DFT results

At the MACE-MPA-0 (machine-learned potential) level, TiFe3Bi3CaO12 (No. 146) shows a frequency of the lowest Γ-point optical mode (negative values denote imaginary frequencies) of 55.81 cm^-1. According to DFT-r2SCAN, Au9MnTi2 (No. 123) has a frequency of the lowest Γ-point optical mode (negative values denote imaginary frequencies) of -25.29 cm^-1. At the SevenNet-0+D3(BJ) (machine-learned potential) level, C13H17F2N5O2Pt (P-1) (remark: doubtful: it relaxed to a cell whose proportions differ from the given one's by over 8%) shows a frequency of the lowest Γ-point optical mode (negative values denote imaginary frequencies) of 26.51 cm^-1. At the SevenNet-l3i5 (machine-learned potential) level, NiPtFe (No. 38) (remark: doubtful: it relaxed to a cell whose proportions differ from the given one's by over 8%) shows a frequency of the lowest Γ-point optical mode (negative values denote imaginary frequencies) of 61.02 cm^-1. According to PET-MAD-S 1.6 (machine-learned potential), Hg2Mg3Te5 (No. 119) has a frequency of the lowest Γ-point optical mode (negative values denote imaginary frequencies) of 19.71 cm^-1. At the SevenNet-l3i5 (machine-learned potential) level, Sn5C4O (No. 166) shows a frequency of the lowest Γ-point optical mode (negative values denote imaginary frequencies) of -302.0 cm^-1. At the PET-OMAD-S (machine-learned potential) level, Sn2AuCuLa (No. 119) shows a frequency of the lowest Γ-point optical mode (negative values denote imaginary frequencies) of -57.40 cm^-1. According to DFT-PBEsol, Ag3Na3As2 (No. 166) has a frequency of the lowest Γ-point optical mode (negative values denote imaginary frequencies) of 51.65 cm^-1, a threshold energy for strong absorption (10 per micrometer) of 1.128 eV, a reflectance at 589 nm of 45.04 %, a refractive index at a wavelength of 589 nm of 3.987, an Im(ñ) at 589 nm of 2.037 and a refractive index at a wavelength of 193 nm of 0.967. According to DFT-PBEsol, Zr2GeSb3 (P-4m2) has a frequency of the lowest Γ-point optical mode (negative values denote imaginary frequencies) of 72.09 cm^-1. According to DFT-HSE06, AlSc2YC (No. 123) has a frequency of the lowest Γ-point optical mode (negative values denote imaginary frequencies) of 149.9 cm^-1. According to PET-OMat-S (machine-learned potential), cubic perovskite ScLaO3 has a frequency of the lowest Γ-point optical mode (negative values denote imaginary frequencies) of -159.6 cm^-1. According to r2SCAN+D3(BJ), C7H7ClO4 (P-1) (at 1 GPa) has a frequency of the lowest Γ-point optical mode (negative values denote imaginary frequencies) of 47.90 cm^-1. According to MACE-MPA-0+D3(BJ) (machine-learned potential), MgGeO3 (P4mm) has a frequency of the lowest Γ-point optical mode (negative values denote imaginary frequencies) of -73.40 cm^-1. According to MACE-MPA-0+D3(BJ) (machine-learned potential), GaY2La3O9 (No. 156) has a frequency of the lowest Γ-point optical mode (negative values denote imaginary frequencies) of -98.31 cm^-1. According to MACE-MPA-0 (machine-learned potential), Ti6In2O (Fm-3m) has a frequency of the lowest Γ-point optical mode (negative values denote imaginary frequencies) of 102.9 cm^-1. According to DFT-PBEsol, WMnSrO6 (No. 149) has a frequency of the lowest Γ-point optical mode (negative values denote imaginary frequencies) of 77.92 cm^-1.